Task: estimate the DD-RSH-CAM result for interstitial Cr in 2H-WSe2 [P63/mmc].
Answer: nearest-neighbor Cr-Se distance (charge state +2) 2.55 Å, nearest-neighbor Cr-Se distance (charge state +1) 2.60 Å and nearest-neighbor Cr-Se distance (charge state 0) 2.59 Å